First-principles data

1. Si, S-vacancy complex, charge -1, spin 1/2, about Cs symmetry, nucleus: Si with 4 Si at 2.36 Å, 4.09 Å from the atom with the most spin, mean of 2 alike: HSE06 (remark: sensitive to the k-mesh) N↑ − N↓ in the atom's Voronoi cell 0.016 electrons, local s-channel spin population (PAW-sphere projection) 0.002 electrons, atomic p spin population ρp (PAW sphere) 0.005 electrons, d-projected spin magnetization within the atom's PAW sphere 0.001 electrons